DFT results

r²SCAN run on O vacancy filled by one H in amorphous In-Hf-Zn oxide, In:Hf:Zn atomic ratio 3:1:2, charge 0, with H bonded to In at 1.90 Å, In at 2.16 Å, Hf at 2.32 Å, and 2.67 Å from the nearest O (remark: a learned potential made the glass) finished: QB(H) = -0.52 e
r²SCAN run on O vacancy capturing one H in amorphous Sn-Zn-O (Sn:Zn = 1:1), charge 0, with H bonded to Sn at 1.82 Å, Zn at 2.11 Å, and 2.77 Å from the nearest O (remark: a learned potential made the glass) finished: QB(H) = -0.44 e